Simulation summary

When Rb4BeAsP in Cm is calculated with DD-RSH-CAM, the theoretical band gap is 2.11 eV. We ran AM05 on Ti6NiIn in Pm-3 (at 1.5 GPa) and found that its theoretical band gap is 0.00 eV. We ran LDA on HgZnSe2 in Cm (+1.5% uniaxial strain along [11-20]) (remark: doubtful: the gap is so narrow that the bands may be crossed or inverted) and found that its theoretical band gap is 0.03 eV. When CdSiAsP in I212121 is calculated with GLLB-SC, the theoretical band gap is 2.15 eV.